Calculated properties

## HgCd2S2Se [P3m1], In substituting for Cd (next to 3 S and 1 Se), 12.5% In
PBEsol+D3(BJ) results
theoretical energy gap between occupied and unoccupied states: 0.000 eV

## Sn4S7Se [Pm], N substituting for S (site 7 of 7), 1 in 14
PBE+D3 results
theoretical energy gap between occupied and unoccupied states: 0.166 eV

## Pb3SeTe2 [P-3m1], neutral Pb-on-Te antisite, 24-atom cell
DFT-LDA results
theoretical energy gap between occupied and unoccupied states: 0.000 eV

## Cd2Hg5Te7 [R3m]
GGA-PBEsol results
theoretical energy gap between occupied and unoccupied states: 0.000 eV

## CdGa₄As₄Se [Cm]
GGA-PBE results
theoretical energy gap between occupied and unoccupied states: 0.000 eV

## Sn₂STe [R3̄m], S-site Se (Se_S), 1 out of 7
HSE results
theoretical energy gap between occupied and unoccupied states: 0.000 eV

## rock-salt cadmium monosulfide, neutral interstitial Li (Liᵢ), calculated in a cell of 32 atoms
GGA-PBEsol results
theoretical energy gap between occupied and unoccupied states: 0.000 eV

## GeSi₂ [P3̄m1], Ge-site C (C_Ge), 1 out of 8
GFN1-xTB (tight binding) results
theoretical energy gap between occupied and unoccupied states: 0.041 eV

## SiGe [Pmma], neutral Si on the Ge site (Si_Ge), 32-atom supercell under -1.2% (100) biaxial strain ({110} of the parent cubic lattice)
GFN1-xTB (tight binding) results
theoretical energy gap between occupied and unoccupied states: 0.000 eV

## B20 cobalt monosilicide [P2₁3]
B3LYP results
theoretical energy gap between occupied and unoccupied states: 0.000 eV

## Ga5As2Sb3 [Cm]
PBE+rVV10L results
theoretical energy gap between occupied and unoccupied states: 0.000 eV

## BaCa₂NSb [P4/mmm], N-site O (O_N), 12.5% O substitution
GGA-PBE results
theoretical energy gap between occupied and unoccupied states: 0.000 eV

## AlSn₁₅Te₁₆ [Im3̄m]
rSCAN results
theoretical energy gap between occupied and unoccupied states: 0.000 eV

## Ge₇Si₅ [P3m1], neutral Ge vacancy (V_Ge) (site 2 of 7), calculated in a cell of 48 atoms
WC results
remark: doubtful: the moment doesn't fit the electron count, so bands are partly filled on this k-mesh
theoretical energy gap between occupied and unoccupied states: 0.000 eV

## In₇As₂Sb₅ [R3m], In-site Pb (Pb_In) (site 4 of 7), 14.3% Pb substitution
GGA-PBE results
theoretical energy gap between occupied and unoccupied states: 0.000 eV

## wurtzite gallium(III) antimonide [P6₃mc], Ga-site Ge (Ge_Ga), 12.5% Ge substitution
DFT-LDA results
theoretical energy gap between occupied and unoccupied states: 0.000 eV

## magnesite (MgCO3) [R-3c], neutral C interstitial, 30-atom cell
HSE06@PBE results
theoretical energy gap between occupied and unoccupied states: 3.777 eV

## Cd₃SSeTe [P3m1], Cd-site In (In_Cd) (site 6 of 6), 1 out of 18
GGA-PBEsol results
remark: doubtful: the moment doesn't fit the electron count, so bands are partly filled on this k-mesh
theoretical energy gap between occupied and unoccupied states: 0.000 eV

## Hg₃ZnSe₂Te₂ [P1], neutral Te on the Zn site (Te_Zn), calculated in a cell of 32 atoms
GGA-PBEsol results
theoretical energy gap between occupied and unoccupied states: 0.000 eV

## InGaAl₂Sb₄ [P3m1], neutral In on the Ga site (In_Ga), calculated in a cell of 32 atoms
GGA-PBE results
theoretical energy gap between occupied and unoccupied states: 0.000 eV

## Ga₅As₃Sb₂ [Cm]
PBE+D3(BJ) results
theoretical energy gap between occupied and unoccupied states: 0.071 eV

## C [Fmmm], N substituting for C, 1 in 64
GFN1-xTB (tight binding) results
theoretical energy gap between occupied and unoccupied states: 0.000 eV

## layered Li₂MnO₃, O-site P (P_O) (site 2 of 2), 1 out of 18
GGA-PBEsol results
theoretical energy gap between occupied and unoccupied states: 0.296 eV

## GeSiO₄ [C222₁], O-site N (N_O) (site 1 of 2), 1 out of 16
PBE0@PBE results
theoretical energy gap between occupied and unoccupied states: 3.764 eV
total spin moment m_s of the cell: 1 Bohr magnetons
largest atomic spin magnetic moment: 0.295 Bohr magnetons